{"compound": "VNbMoP3", "space_group": "R3", "system": "+1.6% biaxial strain in the (0001) plane, other dimensions held", "method": "HSE06 hybrid DFT", "lowest optical phonon at the zone centre (negative if imaginary) [cm⁻¹]": 203.1}
{"compound": "MgIn2SeS3", "space_group": "P1", "system": "+3.6% uniaxial strain parallel to [100]", "method": "r2SCAN0+SOC", "calculated smallest direct gap [eV]": 3.607}
{"compound": "BeCuGaSe3", "space_group": "Cm", "method": "GGA-PBEsol", "formation energy [eV per atom]": -0.55}
{"compound": "K2MoCl4Br2", "space_group": "I4/mmm", "method": "r2SCAN meta-GGA", "density [g/cm³]": 3.050, "mean distance to the nearest neighbour [Å]": 2.662, "lattice constant a [Å]": 6.949, "lattice constant c [Å]": 10.73, "mean distance from the K site to its 12 nearest neighbours [Å]": 3.584}
{"compound": "Zn4S2SeTe", "space_group": "P-4m2", "method": "r2SCAN+D3(BJ)-ATM", "volume [Å³ per atom]": 22.2}
{"compound": "cesium cyanide", "space_group": "Pmmn", "method": "r2SCAN meta-GGA", "lowest optical phonon at the zone centre (negative if imaginary) [cm⁻¹]": 26.11, "mean electronic relative permittivity": 2.073, "long-wavelength refractive index (mean over directions)": 1.440}
{"compound": "RbK2NaI4", "space_group": "P2/m", "method": "GGA-PBEsol", "lowest optical phonon at the zone centre (negative if imaginary) [cm⁻¹]": 27.78, "mean electronic relative permittivity": 3.044, "long-wavelength refractive index (mean over directions)": 1.745}
{"compound": "YIr4In", "space_group": "F-43m", "system": "at the lattice parameters of YNi4In", "method": "GGA-PBEsol", "calculated band gap [eV]": 0.00}
{"compound": "CaPtAgGe2", "space_group": "I-4m2", "method": "PBEsol+SOC", "density of states within about 0.2 eV of the Fermi level [states/eV per atom]": 0.462}
{"compound": "W2Cu", "space_group": "Fmmm", "method": "GGA-PBEsol", "remark": "without LO-TO splitting", "highest zone-center phonon frequency [cm⁻¹]": 226}
{"compound": "PtRu3", "space_group": "Pm-3m", "system": "at the lattice parameters of PtCu3", "method": "DFT-LDA", "density of states within about 0.2 eV of the Fermi level [states/eV per atom]": 0.850, "mean Fermi velocity [10⁵ m/s]": 7.037}
{"compound": "Rb2PdHg2Cl8", "space_group": "C2/m", "method": "optB86b-vdW", "remark": "doubtful: it includes the strain energy of another functional's geometry", "formation energy [eV per atom]": -1.20}
{"compound": "ScGa2Cu3O6", "space_group": "C2/m", "method": "r2SCAN meta-GGA", "mean distance from Sc to its 6 nearest neighbours [Å]": 2.115, "mean distance from Ga to its 6 nearest neighbours [Å]": 2.000}
{"compound": "Rh2In2Sn", "space_group": "P-3m1", "system": "(0001)-plane biaxial strain: -1.5%", "method": "HSE06 hybrid DFT", "density of states within about 0.2 eV of the Fermi level [states/eV per atom]": 0.322, "energy relative to the unstrained cell [meV/atom]": 6.780, "mean in-plane stress, positive in tension [GPa]": -3.834}
{"compound": "TiPdPb", "space_group": "F-43m", "method": "GGA-PBEsol", "hole mass (harmonic mean over directions) [m_e]": 0.857, "shear modulus (Hill average) [GPa]": 41.49, "Young's modulus (Hill average) [GPa]": 111.7, "elastic constant C11 [GPa]": 165.6, "elastic constant C12 [GPa]": 98.69}
{"compound": "AlPbO3", "space_group": "P-31m", "system": "+1% uniaxial strain along [11-20]", "method": "GGA-PBEsol", "volume [Å³ per atom]": 15.1}